DFT results

Calculations on Nb3Co2Al3 (P-62m) with PET-OMat-S (machine-learned potential) (remark: without LO-TO splitting) yield a highest phonon wavenumber at q = 0 (without LO–TO splitting) of 311 1/cm.
Calculations on CoPd4Ni2Au (P4mm) with MACE-MPA-0 (machine-learned potential) (remark: without LO-TO splitting) yield a highest phonon wavenumber at q = 0 (without LO–TO splitting) of 222 1/cm.
Calculations on AuScSe2 (P3m1) with PBEsol+U (remark: without LO-TO splitting) yield a highest phonon wavenumber at q = 0 (without LO–TO splitting) of 244 1/cm.
With HSE06, we obtain for Al9Ga3N2 (P-3m1) (remark: without LO-TO splitting) a highest phonon wavenumber at q = 0 (without LO–TO splitting) of 812 1/cm.
Calculations on La2MnIr4As3 (P-4m2) with SevenNet-l3i5 (machine-learned potential) (remark: not the ground state; without LO-TO splitting) yield a highest phonon wavenumber at q = 0 (without LO–TO splitting) of 259 1/cm.
Calculations on Cu4Cd3PbBi4 (P-43m) with PET-OMAD-S (machine-learned potential) (remark: without LO-TO splitting) yield a highest phonon wavenumber at q = 0 (without LO–TO splitting) of 142 1/cm.
Calculations on Co3GaGe2 (P6/mmm) with MACE-MPA-0 (machine-learned potential) (remark: without LO-TO splitting) yield a highest phonon wavenumber at q = 0 (without LO–TO splitting) of 307 1/cm.
With PET-OMAD-S (machine-learned potential), we obtain for ScAl2Ga2N5 (Imm2) (remark: without LO-TO splitting) a highest phonon wavenumber at q = 0 (without LO–TO splitting) of 770 1/cm.
With PBEsol, we obtain for an atomically thin sheet of HfS2 (remark: without LO-TO splitting) a highest phonon wavenumber at q = 0 (without LO–TO splitting) of 324 1/cm.
Calculations on Pb5MgSe6 (C2/m) with PET-OMat-S (machine-learned potential) (remark: without LO-TO splitting) yield a highest phonon wavenumber at q = 0 (without LO–TO splitting) of 166 1/cm.
With PBEsol, we obtain for Nb3PdO8 (Cm) (remark: without LO-TO splitting) a highest phonon wavenumber at q = 0 (without LO–TO splitting) of 924 1/cm.
With PET-OMAD-S (machine-learned potential), we obtain for In3Ga2BSb6 (P3m1) (remark: without LO-TO splitting) a highest phonon wavenumber at q = 0 (without LO–TO splitting) of 514 1/cm.
Calculations on Zr5Zn2Al (I4/mmm) with PBEsol (remark: without LO-TO splitting) yield a highest phonon wavenumber at q = 0 (without LO–TO splitting) of 257 1/cm.
Calculations on TlCuBrI (P3m1) with PBEsol (remark: without LO-TO splitting) yield a highest phonon wavenumber at q = 0 (without LO–TO splitting) of 152 1/cm.
Calculations on C26H10F4S4 (P21/c) (at 1 GPa) with rVV10 (remark: without LO-TO splitting) yield a highest phonon wavenumber at q = 0 (without LO–TO splitting) of 3162 1/cm.
With PET-OMat-S (machine-learned potential), we obtain for Ag2Au5 (R-3m) (remark: without LO-TO splitting) a highest phonon wavenumber at q = 0 (without LO–TO splitting) of 151 1/cm.
Calculations on Cd7HgSeTe7 (Pmm2) with SevenNet-0 (machine-learned potential) (remark: without LO-TO splitting) yield a highest phonon wavenumber at q = 0 (without LO–TO splitting) of 155 1/cm.
With MACE-MPA-0 (machine-learned potential), we obtain for Zn4GaAlO7 (P63/mmc) (remark: without LO-TO splitting) a highest phonon wavenumber at q = 0 (without LO–TO splitting) of 612 1/cm.
Calculations on C10H4Br4N2 (Cc) (at 6 GPa) with PET-MAD-S 1.6+D3(BJ) (machine-learned potential) (remark: without LO-TO splitting) yield a highest phonon wavenumber at q = 0 (without LO–TO splitting) of 3292 1/cm.
With MACE-MPA-0 (machine-learned potential), we obtain for GaAl4P2As3 (I-4m2) (remark: without LO-TO splitting) a highest phonon wavenumber at q = 0 (without LO–TO splitting) of 399 1/cm.
Calculations on RbK5As2 (P3m1) with PBEsol (remark: without LO-TO splitting) yield a highest phonon wavenumber at q = 0 (without LO–TO splitting) of 137 1/cm.
Calculations on C10HgMn2O10 (P-1) (+4.5% biaxial strain in the (010) plane, other dimensions held) with r2SCAN+rVV10 (remark: without LO-TO splitting) yield a highest phonon wavenumber at q = 0 (without LO–TO splitting) of 2128 1/cm.
With WC, we obtain for RuCuAl2 (P4/mmm) (remark: without LO-TO splitting) a highest phonon wavenumber at q = 0 (without LO–TO splitting) of 416 1/cm.
With MACE-MPA-0 (machine-learned potential), we obtain for Li2TaO3 (Immm) (remark: without LO-TO splitting) a highest phonon wavenumber at q = 0 (without LO–TO splitting) of 564 1/cm.
With PBEsol, we obtain for BaSrPb2S4 (P2/m) (remark: without LO-TO splitting) a highest phonon wavenumber at q = 0 (without LO–TO splitting) of 243 1/cm.
With MACE-MPA-0+D3(BJ) (machine-learned potential), we obtain for Mg4Zn3O7 (R-3m) (remark: without LO-TO splitting) a highest phonon wavenumber at q = 0 (without LO–TO splitting) of 576 1/cm.
Calculations on Ag2ZnGeTe4 (I-42m) with PBEsol (remark: without LO-TO splitting) yield a highest phonon wavenumber at q = 0 (without LO–TO splitting) of 226 1/cm.
Calculations on WCu4 (R-3m) with EAM (force field) (remark: without LO-TO splitting) yield a highest phonon wavenumber at q = 0 (without LO–TO splitting) of 244 1/cm.
With EAM (force field), we obtain for Co5Ni3Pd2 (Amm2) (remark: without LO-TO splitting) a highest phonon wavenumber at q = 0 (without LO–TO splitting) of 289 1/cm.
Calculations on ScHf2Fe9 (R-3m) with PET-OMat-S (machine-learned potential) (remark: without LO-TO splitting) yield a highest phonon wavenumber at q = 0 (without LO–TO splitting) of 350 1/cm.
Calculations on SnGe (P63mc) with GFN1-xTB (tight binding) (remark: without LO-TO splitting) yield a highest phonon wavenumber at q = 0 (without LO–TO splitting) of 235 1/cm.
Calculations on Hf2Ga2C (R-3m) with HSE06 (remark: without LO-TO splitting) yield a highest phonon wavenumber at q = 0 (without LO–TO splitting) of 633 1/cm.